{"formula": "Ni8Sb", "sg": "I4/mmm", "case": "(110) surface, 10.6 Å film", "xc": "HSE12s", "D(E) averaged from about 0.2 eV below to about 0.2 eV above EF [states/eV per atom]": 0.227, "spin polarization ratio near the Fermi energy [%]": 15.31, "largest local spin magnetic moment μ_spin [μB]": 1.116}
{"formula": "hexagonal indium bismuthide", "sg": "P-6m2", "case": "(11-20) facet, slab thickness = 12.0 Å", "xc": "HSE06", "D(E) averaged from about 0.2 eV below to about 0.2 eV above EF [states/eV per atom]": 0.542}
{"formula": "orthorhombic LaY3In2", "sg": "Pmc21", "case": "(110) facet, slab thickness = 4.7 Å", "xc": "PBEsol", "D(E) averaged from about 0.2 eV below to about 0.2 eV above EF [states/eV per atom]": 1.328}
{"formula": "CrB2", "sg": "R-3m", "xc": "r2SCAN+SOC", "D(E) averaged from about 0.2 eV below to about 0.2 eV above EF [states/eV per atom]": 0.364}
{"formula": "monoclinic Si5CGe4", "sg": "Cm", "case": "(010) facet, slab thickness = 7.5 Å", "xc": "PBEsol", "D(E) averaged from about 0.2 eV below to about 0.2 eV above EF [states/eV per atom]": 0.173}
{"formula": "Ti2VSn", "sg": "P4/mmm", "case": "(110) surface, 7.0 Å film", "xc": "LDA", "D(E) averaged from about 0.2 eV below to about 0.2 eV above EF [states/eV per atom]": 1.313}
{"formula": "tetragonal SrCu2Si2", "sg": "I4/mmm", "case": "(100) facet, slab thickness = 4.1 Å", "xc": "HSE06", "D(E) averaged from about 0.2 eV below to about 0.2 eV above EF [states/eV per atom]": 0.554}
{"formula": "tetragonal MgLaGa2Al", "sg": "I-4m2", "case": "(100) facet, slab thickness = 6.5 Å", "xc": "r2SCAN", "D(E) averaged from about 0.2 eV below to about 0.2 eV above EF [states/eV per atom]": 0.700}
{"formula": "TiAgIn", "case": "thin (11-20)-oriented layer, ~9 Å thick, outermost Ag replaced by Mg", "xc": "r2SCAN", "D(E) averaged from about 0.2 eV below to about 0.2 eV above EF [states/eV per atom]": 0.515, "spin polarization ratio near the Fermi energy [%]": 20.00, "largest local spin magnetic moment μ_spin [μB]": 1.244}
{"formula": "rhombohedral CoPtNiAl", "sg": "R3m", "case": "(11-20) facet, slab thickness = 6.7 Å", "xc": "PBEsol", "D(E) averaged from about 0.2 eV below to about 0.2 eV above EF [states/eV per atom]": 1.121, "spin polarization ratio near the Fermi energy [%]": -45.80, "largest local spin magnetic moment μ_spin [μB]": 1.575}
{"formula": "monoclinic V4Cr3", "sg": "Cm", "case": "(010) facet, slab thickness = 4.3 Å", "xc": "r2SCAN", "D(E) averaged from about 0.2 eV below to about 0.2 eV above EF [states/eV per atom]": 1.126}
{"formula": "orthorhombic VRh5", "sg": "Cmmm", "case": "(010) facet, slab thickness = 22.5 Å", "xc": "r2SCAN+SOC", "D(E) averaged from about 0.2 eV below to about 0.2 eV above EF [states/eV per atom]": 0.849}
{"formula": "tetragonal Au3Ag2", "sg": "P4/m", "case": "(110) facet, slab thickness = 4.5 Å", "xc": "PBEsol", "D(E) averaged from about 0.2 eV below to about 0.2 eV above EF [states/eV per atom]": 0.229}
{"formula": "tetragonal Ag4SnSb", "sg": "P4/mmm", "case": "(101) facet, slab thickness = 13.6 Å", "xc": "HSE06", "remark": "doubtful", "D(E) averaged from about 0.2 eV below to about 0.2 eV above EF [states/eV per atom]": 0.285}
{"formula": "rhombohedral CoPt3Se8", "sg": "R-3m", "case": "2D form, layer count 2", "xc": "HISS", "D(E) averaged from about 0.2 eV below to about 0.2 eV above EF [states/eV per atom]": 0.219}
{"formula": "cubic gold", "sg": "Im-3m", "case": "(311) facet, slab thickness = 6.4 Å", "xc": "HISS", "D(E) averaged from about 0.2 eV below to about 0.2 eV above EF [states/eV per atom]": 0.236}
{"formula": "tetragonal LaCu2", "sg": "I41/amd", "case": "(110) facet, slab thickness = 12.7 Å", "xc": "LDA", "D(E) averaged from about 0.2 eV below to about 0.2 eV above EF [states/eV per atom]": 0.709}
{"formula": "cubic YbGa", "sg": "Pm-3m", "case": "(110) facet, slab thickness = 5.0 Å", "xc": "MS-PBEl", "remark": "doubtful", "D(E) averaged from about 0.2 eV below to about 0.2 eV above EF [states/eV per atom]": 0.807}
{"formula": "tetragonal Sc4RhPd3", "sg": "P4/mmm", "xc": "HSE06", "D(E) averaged from about 0.2 eV below to about 0.2 eV above EF [states/eV per atom]": 0.469}
{"formula": "tetragonal YScGa", "sg": "P4/nmm", "case": "(100) facet, slab thickness = 6.4 Å", "xc": "LDA", "D(E) averaged from about 0.2 eV below to about 0.2 eV above EF [states/eV per atom]": 1.686}
{"formula": "tetragonal LaRu2SiAs", "sg": "I4mm", "case": "(100) facet, slab thickness = 6.3 Å", "xc": "SG4", "D(E) averaged from about 0.2 eV below to about 0.2 eV above EF [states/eV per atom]": 0.815}
{"formula": "tetragonal Ti5Mo3", "sg": "P4/mmm", "case": "(110) facet, slab thickness = 11.2 Å", "xc": "PBEsol", "D(E) averaged from about 0.2 eV below to about 0.2 eV above EF [states/eV per atom]": 1.534}
{"formula": "HfZrAg", "sg": "I4mm", "case": "(110) surface, 11.3 Å film", "xc": "PBEsol", "D(E) averaged from about 0.2 eV below to about 0.2 eV above EF [states/eV per atom]": 1.139}
{"formula": "monoclinic HfTaS3Se", "sg": "Pm", "case": "2D form, layer count 3", "xc": "r2SCAN", "D(E) averaged from about 0.2 eV below to about 0.2 eV above EF [states/eV per atom]": 0.373}